{"formula": "TaRuNi4", "sg": "F-43m", "xc": "MACE-MPA-0 (machine-learned potential)", "bulk modulus [GPa]": 273}
{"formula": "Ti4PtCu", "sg": "P4/mmm", "xc": "EAM (force field)", "bulk modulus [GPa]": 123}
{"formula": "IrCu", "sg": "P4mm", "xc": "PBEsol", "bulk modulus [GPa]": 248}
{"formula": "TaWMo2As4", "sg": "Amm2", "xc": "PBEsol", "bulk modulus [GPa]": 202}
{"formula": "Zr3CuZn2", "sg": "P4/mmm", "xc": "MACE-MPA-0 (machine-learned potential)", "bulk modulus [GPa]": 103}
{"formula": "VNb2W3", "sg": "P4/mmm", "xc": "PBEsol", "bulk modulus [GPa]": 252}
{"formula": "NiCuZnAl", "sg": "F-43m", "xc": "HSE06", "bulk modulus [GPa]": 139}
{"formula": "NaBa2CsCl6", "sg": "R3", "xc": "PBEsol", "bulk modulus [GPa]": 17}
{"formula": "Cd3Hg3S2Se4", "sg": "P1", "xc": "Stillinger-Weber (force field)", "bulk modulus [GPa]": 56}
{"formula": "RbVTe3", "sg": "C2221", "xc": "PBEsol", "bulk modulus [GPa]": 22}
{"formula": "Rb2GeF4Br2", "sg": "I4/mmm", "xc": "PBEsol", "bulk modulus [GPa]": 15}
{"formula": "TiNb2Ir9", "sg": "P-3m1", "xc": "PBEsol", "bulk modulus [GPa]": 343}